Simulation summary

melt-quenched amorphous InGaZnO4 (quench rate 3 K/ps), O atom (bonded to 2 In and 1 Ga; 3.94 Å from the defect) at interstitial H (charge -1; as H on metal; nearest metals Zn at 1.8 Å, Zn at 2.0 Å, Ga at 2.0 Å, Ga at 2.8 Å and Zn at 3.1 Å) | LAK on r²SCAN geometries (remark: such values missed their lab check; a learned potential made the glass; usually not the lowest form at this charge) | ¹⁷O quadrupole coupling C_Q (eQV_zz/h) 4.56 MHz